Calculated properties

When a Se_P center in ordered TaAs0.5P0.5 (Imm2, No. 44) (1/9 substitution) is calculated with DFT (PBE) (remark: doubtful: the average over energy may be far from the value at the Fermi level itself, and can even change the other way), the density of states within about 0.4 eV of the Fermi level is 0.215 states/eV per atom.

When NaTl-type CdLi (Fd-3m, No. 227) is calculated with DFT (PBE), the density of states within about 0.4 eV of the Fermi level is 0.323 states/eV per atom.

When V2HfMoO8 (Cmmm) is calculated with r2SCAN meta-GGA, the density of states within about 0.4 eV of the Fermi level is 0.397 states/eV per atom, the spin polarisation near the Fermi level is 99.73 % and the largest spin moment on one atom is 1.443 μB.

We ran optB88-vdW on a V_C^0 center in Ta4GeC3 (P-43m, No. 215) (64-atom supercell) and found that its density of states within about 0.4 eV of the Fermi level is 0.464 states/eV per atom.

When a Se_N center in Zr3CN (R3c, No. 161) (1/6 substitution) is calculated with r2SCAN meta-GGA, the density of states within about 0.4 eV of the Fermi level is 0.562 states/eV per atom.

We ran rev-vdW-DF2 on PtRu3 (Pmm2, No. 25) and found that its density of states within about 0.4 eV of the Fermi level is 1.106 states/eV per atom.

We ran SCAN on CdPb3Se4 (Pm-3m) (remark: doubtful) and found that its density of states within about 0.4 eV of the Fermi level is 0.095 states/eV per atom.

When MgLi7 (Im-3m, No. 229) is calculated with DFT (PBEsol), the density of states within about 0.4 eV of the Fermi level is 0.460 states/eV per atom and the highest zone-centre vibration of the computed cell is 332.3 cm⁻¹.